First-principles data

- NbZrHfAlO8 (I-4): r²SCAN density 6.796 g/cm³, mean distance to the nearest neighbour 1.891 Å, lattice constant a 4.937 Å, lattice constant c 10.38 Å, mean distance from Zr to its 8 nearest neighbours 2.211 Å, mean distance from Hf to its 8 nearest neighbours 2.180 Å